Computed values

RPBE//rev-vdW-DF2 run on surface reaction AlH3Cl_ads → AlH2Cl_ads + H_ads on single-crystal Ru(0001) finished: activation barrier from the adsorbed reactant = 0.09 eV
RPBE//rev-vdW-DF2 run on SiI2N(CH3)2(a) → N(CH3)2(a) + SiI2(a) at the Si-terminated TaSi2(10-12) surface finished: activation barrier from the adsorbed reactant = 0.68 eV
RPBE//rev-vdW-DF2 run on H2* → 2 H* on Cu(111) finished: activation barrier from the adsorbed reactant = 0.75 eV, energy of the transition state relative to the gas-phase reactant = 0.77 eV
rev-vdW-DF2 run on SiCl2CH3* → SiClCH3* + Cl* on Ir(111) (remark: this method missed its lab check) finished: activation barrier from the adsorbed reactant = 0.28 eV